First-principles data

formula, symmetry, system, method, result, experiment
NaCa₂, No. 164, -, r²SCAN, crystallographic density Dx 1.35 g/cm³; decomposition energy ΔEd (compound minus competing phases) 44 meV atom⁻¹; cohesive energy per atom 1.70 eV per atom; DOS(EF) 0.71 per eV per atom, -
Sc₂Mo₇C₉, No. 187, -, r²SCAN, bulk modulus B 310 GPa, -
CoPdH2, C2/m, -, r²SCAN, mean atomic volume 8 Å^3/atom, -
Sn2GeTe3, P31, -, "AMSET without the carriers' screening of phonons (r2SCAN's bands fitted to HSE06's, with spin-orbit coupling)", "electron mobility at 600 K (AMSET) 189 cm²/(V s); thermoelectric power from AMSET for 10¹⁹ electrons/cm³ at 600 K -296 μV K⁻¹; AMSET electron mobility along the second-best axis at 600 K 155 cm²/(V s); electron POP scattering rate at 600 K (undoped crystal) 35.6 per ps; ratio of POP to total scattering rate for electrons in the pristine crystal at T = 600 K 80 %; electron conductivity σn at 600 K (10¹⁹ electrons/cm³, AMSET) 281 S/cm", -
Ba₂GeP₂N₆, No. 20, -, r2SCAN+rVV10, mean atomic volume 14 Å^3/atom, -
NiCu₃Ga₄Al₄, No. 166, -, r²SCAN, mean atomic volume 15 Å^3/atom, -
Au₂Sn, No. 164, -, r2SCAN+rVV10, "spin polarization of the current (negative for minority spin) 0.00 %; √⟨v_F²⟩ 13.69 10⁵ m/s; ħω_p (minimum over directions) 8.34 eV; resistivity × mean free path (ρλ) 9.2 10⁻¹⁶ Ω m²; resistivity–mean free path product along the most favorable axis 8.9 10⁻¹⁶ Ω m²; resistivity × electron MFP, worst axis 9.9 10⁻¹⁶ Ω m²", -
Mg2CdV2O8, P21/c, temperature: 300, "Boltzmann equation in PET-MAD, on a structure that the potential relaxed and DFT didn't", "average κL at 300 K (MLIP, BTE) 1.27 W/mK; κph at 300 K along the most thermally conductive direction, from the BTE using a machine learning potential (MLP) 1.56 W/mK; lattice thermal conductivity along the least conductive direction at 300 K (BTE, machine-learned potential) 1.09 W/mK; κL anisotropy (max/min) at 300 K from the phonon BTE with an ML potential 1.43; average isotopically pure lattice thermal conductivity at 300 K (BTE, machine-learning potential) 1.28 W/mK; average phonon broadening relative to mode frequency at 300 K from the BTE with a machine-learning force field 6.16 %", -
CaGa₄O₇ (111) surface, No. 15, -, r²SCAN, γ_surf 1.1 J/m², -
MAX-phase Zr₂GaC, -, -, r²SCAN, "√⟨v_F²⟩ 5.77 10⁵ m/s; plasma frequency ωp along a 4.61 eV; Drude plasma frequency for E ∥ b 4.61 eV; ħω_p,c 1.93 eV", -
LiAlW₄Si₇N₁₆, No. 160, -, Boltzmann equation in r2SCAN, wave-like tunneling fraction of the lattice thermal conductivity at 300 K from the Boltzmann transport equation with r2SCAN 0.94 %; average phonon linewidth-to-frequency ratio at 300 K from the Boltzmann transport equation with r2SCAN 0.53 %; r²SCAN-calculated mean κph at 300 K 95.3 W/mK, -
LiMgNb₃O₆, No. 182, -, r²SCAN, crystallographic density Dx 5.82 g/cm³; cohesive energy per atom 6.30 eV per atom, -
Mg₂CdAs₂ (112) surface, No. 142, -, r²SCAN, IP 4.3 eV, -
Ca₃YO₄ (105) surface, No. 139, -, GGA-PBEsol, work function 2.8 eV, -
VMo2, P-3m1, -, r²SCAN, bulk modulus B 250 GPa, -
Sr₂Ni₃O₈, No. 12, -, r2SCAN+U, crystallographic density Dx 5.10 g/cm³, -
LiMg2GeP3, Cc, (132) surface, r²SCAN, γ_surf 0.7 J/m², -
CaTi2O5, Cmcm, -, r²SCAN, crystallographic density Dx 3.83 g/cm³; decomposition energy ΔEd (compound minus competing phases) 29 meV atom⁻¹; cohesive energy per atom 6.59 eV per atom, -
MgZn5As4, I41cd, -, r2SCAN+rVV10, crystallographic density Dx 5.25 g/cm³; decomposition energy ΔEd (compound minus competing phases) 21 meV atom⁻¹; cohesive energy per atom 2.54 eV per atom, -
In₃O₃N, No. 160, -, r²SCAN, shear elastic modulus 49 GPa; Young's modulus of elasticity 132 GPa, -
LiTl₂GaF₆, No. 225, -, r²SCAN, magnetization M 0.0 μB per atom, -
GaSiAsSe, No. 164, -, DD-r2SCANH with spin-orbit coupling, "bandgap difference (lowest direct − fundamental, DD-r2SCANH) 0.38 eV", -
ZnBeTe₂ (100) surface, No. 115, -, r2SCAN+rVV10, γ_surf 0.5 J/m², -
Be₆PN₃, No. 206, -, r²SCAN, ε∞ (r2SCAN) 6.04, -
CoTiTa₂O₈, No. 65, -, derived from displacements and Berry phases for the dielectric response (r2SCAN+U), frequency of the softest polar mode 66 1/cm, -
ReTe2, P-1, -, vdW-DF-cx, E_form -0.1 eV per atom, -
Mn3CoNi2, P-3m1, -, r²SCAN, E_form -0.3 eV per atom, -
osmium digermanide (OsGe₂), No. 123, -, GGA-PBEsol, crystallographic density Dx 11.43 g/cm³; decomposition energy ΔEd (compound minus competing phases) 180 meV atom⁻¹; DOS(EF) 0.157 per eV per atom, "OsGe2 (monoclinic, C2/m): density = 11.9 g/cm³ (X-ray density)"
Ti₃CN₂, No. 12, -, r²SCAN, "unscreened plasma frequency ωp from the r²SCAN functional 5.62 eV; r2SCAN square-wire resistivity ρ (w = 8 nm, T = 300 K) 28.8 μΩ·cm; r2SCAN electron-phonon resistivity at 77 K in the Ziman approximation 0.81 μΩ·cm; Drude mean free time of electrons at 300 K from the r2SCAN functional 9.5 fs; phonon-limited temperature coefficient of resistivity α (300 K) 0.484 % per K; maximum-to-minimum directional resistivity ratio from the r²SCAN functional 1.42", -
TlNbO₂F₂, No. 7, -, r2SCAN+rVV10, crystallographic density Dx 6.67 g/cm³; decomposition energy ΔEd (compound minus competing phases) -6 meV atom⁻¹; cohesive energy per atom 5.51 eV per atom, -
Be₂PH, No. 11, -, TASK, theoretical energy difference ΔEg between the smallest direct and fundamental band gaps in TASK 0.00 eV, -
SrCl₂F₄, No. 70, -, PBE0, mean atomic volume 18 Å^3/atom, -